Simulation summary

Crystal  Space group  System  Method  Work function φ [eV]
BiIn₄  C2/m, no. 12  (001)-oriented surface, 5.5 Å thick layer  r2SCAN  3.85